## amorphous mixed oxide of indium, gallium and zinc in the atomic proportions 2:1:1, In atom (bonded to 6 O at 2.10 to 2.23 Å), quenched sample no. 4, free of defects
r²SCAN results
remark: such values missed their lab check, which had only other elements; a learned potential made the glass; the sign means little, as η is near 1
indium-115 quadrupolar coupling C_Q: -102 MHz
electric field gradient asymmetry parameter: 0.93